Relaxed structures from a DFT study of interstitial Be in GaN (P63mc)

They can include metastable forms, forms that only their symmetry keeps from distorting, and reference structures, such as a clean host or a free molecule. Many lattices were held, and may come from another functional. Learned potentials proposed many of the starting structures, and made any amorphous part.

A supercell with the defect (1 Be, 36 Ga and 36 N atoms, charge +2), relaxed in r2SCAN:
73
Lattice="-7.9599 2.7574 5.1846 7.9599 -2.7574 5.1846 4.7759 8.2721 5.1846" pbc="T T T"
N 0.012 1.764 1.943
Ga -1.603 0.898 2.603
Ga 1.615 0.866 2.596
N 6.373 -1.838 4.547
N -1.587 0.919 4.549
N 1.596 0.906 4.542
N 4.756 0.909 4.54
N -3.166 3.686 4.525
N 3.159 3.683 4.529
N -0.003 3.653 4.6
Ga 6.337 1.823 5.092
Ga 4.779 -0.932 5.174
Ga -3.169 1.843 5.177
Ga 0.008 1.798 5.22
Ga 3.171 1.839 5.176
Ga -1.6 4.589 5.211
Ga 1.59 4.591 5.212
Ga 4.758 4.603 5.165
Ga 3.212 7.369 5.218
Be 7.958 2.749 6.904
N 4.802 -0.895 7.128
N -3.19 1.817 7.131
N 3.218 1.85 7.129
N 6.518 1.919 7.12
N 7.958 4.417 7.12
N -4.799 4.608 7.129
N 1.574 4.598 7.15
N 4.719 4.621 7.123
N 6.384 7.301 7.134
N 0.024 1.836 7.153
N -1.612 4.591 7.151
N -0.013 7.363 7.154
N 3.176 7.353 7.152
Ga -1.569 0.948 7.787
Ga 1.619 0.917 7.779
Ga 4.796 0.931 7.766
Ga -3.208 3.67 7.768
Ga -0.012 3.673 7.765
Ga 3.152 3.677 7.775
Ga -4.804 6.436 7.775
Ga -1.618 6.441 7.762
Ga 1.583 6.437 7.767
Ga 7.97 6.402 7.769
Ga 4.759 6.453 7.789
Ga 0.018 9.212 7.769
Ga 7.963 0.718 7.9
Ga 6.201 3.77 7.9
Ga 9.718 3.768 7.901
N 1.603 0.915 9.728
N -0.006 3.67 9.723
N 3.19 3.671 9.733
N -1.608 6.438 9.719
N 1.593 6.436 9.724
N 4.776 6.434 9.735
N 7.967 6.408 9.71
N -3.18 9.198 9.733
N 0.011 9.207 9.727
N 6.348 3.686 9.789
N 9.567 3.684 9.787
Ga 1.606 4.581 10.281
Ga -0.006 7.38 10.276
Ga 0.009 1.827 10.356
Ga 3.187 1.829 10.36
Ga 4.749 4.618 10.406
Ga 7.959 4.6 10.399
Ga 6.377 7.341 10.363
Ga 3.187 7.357 10.361
Ga -1.588 10.11 10.366
N 4.729 4.612 12.341
N 1.441 4.677 12.308
N 3.236 7.386 12.315
N 6.393 7.358 12.313
Ga 4.817 6.453 12.972

A supercell with the defect (1 Be, 36 Ga and 36 N atoms, charge +2), relaxed in HSE06:
73
Lattice="-7.9599 2.7574 5.1846 7.9599 -2.7574 5.1846 4.7759 8.2721 5.1846" pbc="T T T"
N 0.011 1.769 1.947
Ga -1.603 0.898 2.603
Ga 1.612 0.869 2.596
N 6.374 -1.837 4.548
N 1.596 0.906 4.544
N 4.758 0.911 4.541
N -3.167 3.685 4.526
N 3.16 3.683 4.531
N -1.587 0.919 4.55
N -0.002 3.654 4.599
Ga 6.339 1.824 5.088
Ga 4.78 -0.931 5.174
Ga -3.17 1.841 5.177
Ga 0.008 1.798 5.219
Ga 3.172 1.838 5.176
Ga -1.6 4.589 5.21
Ga 1.59 4.591 5.21
Ga 4.76 4.604 5.167
Ga 3.212 7.37 5.218
Be 7.958 2.75 6.899
N 4.802 -0.896 7.129
N -3.19 1.816 7.133
N 3.217 1.849 7.13
N 6.519 1.92 7.121
N 7.958 4.416 7.121
N -4.799 4.607 7.13
N 1.575 4.597 7.149
N 4.723 4.619 7.127
N 6.383 7.303 7.135
N 0.022 1.835 7.153
N -1.611 4.592 7.15
N -0.012 7.362 7.153
N 3.177 7.353 7.152
Ga -1.569 0.947 7.786
Ga 1.616 0.917 7.779
Ga 4.789 0.927 7.768
Ga -3.206 3.67 7.767
Ga -0.01 3.672 7.762
Ga 3.153 3.677 7.774
Ga -4.798 6.433 7.777
Ga -1.616 6.44 7.76
Ga 1.585 6.437 7.764
Ga 7.969 6.41 7.77
Ga 4.759 6.452 7.789
Ga 0.016 9.211 7.768
Ga 7.962 0.722 7.9
Ga 6.205 3.768 7.899
Ga 9.715 3.767 7.901
N 1.602 0.916 9.73
N -0.006 3.671 9.722
N 3.189 3.672 9.734
N -1.607 6.438 9.719
N 1.593 6.436 9.723
N 4.775 6.434 9.736
N 7.967 6.409 9.711
N -3.18 9.197 9.735
N 0.01 9.205 9.728
N 6.348 3.686 9.787
N 9.567 3.684 9.786
Ga 1.604 4.582 10.278
Ga -0.005 7.377 10.272
Ga 0.009 1.828 10.357
Ga 3.186 1.83 10.36
Ga 4.749 4.617 10.405
Ga 7.959 4.6 10.397
Ga 6.375 7.342 10.364
Ga 3.187 7.356 10.362
Ga -1.588 10.11 10.366
N 4.73 4.612 12.34
N 1.439 4.678 12.308
N 3.233 7.383 12.319
N 6.392 7.357 12.315
Ga 4.815 6.452 12.972

A supercell with the defect (1 Be, 36 Ga and 36 N atoms, charge +2), relaxed in PBEsol:
73
Lattice="-7.9599 2.7574 5.1846 7.9599 -2.7574 5.1846 4.7759 8.2721 5.1846" pbc="T T T"
N 0.012 1.766 1.944
Ga -1.603 0.899 2.604
Ga 1.614 0.868 2.597
N 6.373 -1.837 4.548
N -1.587 0.919 4.549
N 1.596 0.906 4.543
N 4.756 0.91 4.54
N -3.167 3.685 4.526
N 3.16 3.683 4.531
N -0.003 3.654 4.601
Ga 6.337 1.822 5.09
Ga 4.779 -0.932 5.175
Ga -3.17 1.842 5.178
Ga 0.007 1.797 5.22
Ga 3.171 1.838 5.177
Ga -1.601 4.589 5.211
Ga 1.59 4.591 5.211
Ga 4.759 4.604 5.167
Ga 3.211 7.37 5.219
Be 7.958 2.749 6.883
N 4.801 -0.897 7.128
N -3.189 1.818 7.132
N 3.217 1.849 7.129
N 6.512 1.916 7.12
N 7.958 4.424 7.12
N -4.798 4.607 7.129
N 1.575 4.598 7.149
N 4.72 4.621 7.124
N 6.383 7.303 7.134
N 0.023 1.835 7.153
N -1.611 4.591 7.15
N -0.012 7.362 7.153
N 3.177 7.353 7.152
Ga -1.569 0.948 7.788
Ga 1.618 0.917 7.78
Ga 4.792 0.928 7.767
Ga -3.207 3.67 7.768
Ga -0.011 3.672 7.763
Ga 3.153 3.677 7.775
Ga -4.801 6.435 7.777
Ga -1.617 6.441 7.761
Ga 1.585 6.437 7.765
Ga 7.97 6.407 7.77
Ga 4.761 6.453 7.79
Ga 0.017 9.211 7.769
Ga 7.963 0.721 7.901
Ga 6.204 3.769 7.9
Ga 9.716 3.767 7.902
N 1.602 0.916 9.729
N -0.006 3.669 9.722
N 3.191 3.671 9.733
N -1.607 6.438 9.719
N 1.593 6.436 9.723
N 4.775 6.434 9.735
N 7.967 6.41 9.711
N -3.18 9.198 9.734
N 0.01 9.207 9.727
N 6.348 3.685 9.789
N 9.567 3.684 9.788
Ga 1.605 4.581 10.28
Ga -0.006 7.379 10.275
Ga 0.009 1.827 10.357
Ga 3.187 1.829 10.361
Ga 4.749 4.617 10.406
Ga 7.959 4.6 10.398
Ga 6.376 7.341 10.365
Ga 3.187 7.356 10.363
Ga -1.589 10.11 10.367
N 4.73 4.612 12.34
N 1.447 4.674 12.308
N 3.235 7.385 12.316
N 6.392 7.357 12.314
Ga 4.815 6.452 12.973

A supercell with the defect (1 Be, 36 Ga and 36 N atoms, charge +2), relaxed in RPBE:
73
Lattice="-7.9599 2.7574 5.1846 7.9599 -2.7574 5.1846 4.7759 8.2721 5.1846" pbc="T T T"
N 0.013 1.762 1.941
Ga -1.603 0.899 2.604
Ga 1.616 0.865 2.595
N 6.373 -1.837 4.547
N -1.587 0.92 4.549
N 1.596 0.906 4.542
N 4.754 0.909 4.54
N -3.166 3.686 4.523
N 3.159 3.683 4.529
N -0.003 3.654 4.604
Ga 6.336 1.822 5.091
Ga 4.778 -0.932 5.174
Ga -3.169 1.844 5.177
Ga 0.008 1.796 5.221
Ga 3.17 1.84 5.176
Ga -1.601 4.589 5.212
Ga 1.59 4.591 5.212
Ga 4.758 4.603 5.165
Ga 3.212 7.37 5.22
Be 7.958 2.749 6.884
N 4.803 -0.895 7.127
N -3.19 1.817 7.131
N 3.219 1.851 7.128
N 6.514 1.917 7.121
N 7.958 4.421 7.121
N -4.799 4.608 7.128
N 4.718 4.622 7.121
N 6.384 7.299 7.133
N 0.025 1.836 7.155
N -1.613 4.592 7.152
N 1.573 4.598 7.151
N -0.014 7.363 7.156
N 3.175 7.353 7.153
Ga -1.569 0.949 7.787
Ga 1.621 0.917 7.779
Ga 4.798 0.932 7.764
Ga -3.209 3.67 7.768
Ga -0.013 3.673 7.765
Ga 3.152 3.677 7.776
Ga -4.807 6.437 7.774
Ga -1.619 6.441 7.762
Ga 1.583 6.437 7.767
Ga 7.972 6.399 7.766
Ga 4.76 6.453 7.79
Ga 0.019 9.213 7.769
Ga 7.963 0.717 7.903
Ga 6.201 3.77 7.902
Ga 9.719 3.768 7.904
N 1.603 0.915 9.728
N -0.007 3.669 9.724
N 3.192 3.671 9.734
N -1.608 6.438 9.721
N 1.593 6.436 9.725
N 4.776 6.434 9.735
N 7.967 6.408 9.708
N -3.18 9.198 9.733
N 0.011 9.209 9.728
N 6.349 3.685 9.792
N 9.566 3.683 9.791
Ga 1.606 4.58 10.281
Ga -0.007 7.38 10.276
Ga 0.009 1.827 10.356
Ga 3.188 1.828 10.36
Ga 4.749 4.618 10.408
Ga 7.959 4.6 10.399
Ga 6.377 7.341 10.362
Ga 3.186 7.356 10.361
Ga -1.589 10.11 10.367
N 4.727 4.613 12.343
N 1.445 4.674 12.309
N 3.237 7.387 12.314
N 6.394 7.358 12.312
Ga 4.818 6.454 12.972
